DFT results

Within DFT-r2SCAN, BaCa3Al8 (space group P3m1) is found to have a reflectivity for light of wavelength 450 nm of 60 %, a reflectivity for light of wavelength 550 nm of 57 %, a reflectivity for light of wavelength 633 nm of 58 % and a reflectivity for light of wavelength 650 nm of 59 %.
YCoRu (space group Imma) was studied in DFT-r2SCAN, where its reflectivity for light of wavelength 450 nm equals 57 %, its reflectivity for light of wavelength 550 nm equals 62 %, its reflectivity for light of wavelength 633 nm equals 63 % and its reflectivity for light of wavelength 650 nm equals 64 %.